Calculated properties

Formula & Case & Theory & Remark & Electron Schottky barrier height with polarization pointing away from the interface [eV] & Electron injection barrier at the electrode to which the polarization points [eV] & p-type Schottky barrier with polarisation pointing away from the interface [eV] & Hole injection barrier at the electrode to which the polarization points [eV] \\
\hline
a shorted capacitor of polar (Pca21) Hf0.5Zr0.5O2 (001) between Ta-ended TaN(111) electrodes & 8 cation planes thick, ordered alloy, rock-salt TaN strained to fit the film, abrupt single-domain model, polarization counted from cubic fluorite, with 1/2 N added for each outermost cation at its top interface, polarized toward the top interface & r2SCAN+rVV10 & the same calculation in HSE06 missed its lab check; an electrode reconstructed; the film became distorted at an interface & 1.08 & 0.99 & 3.51 & 3.61 \\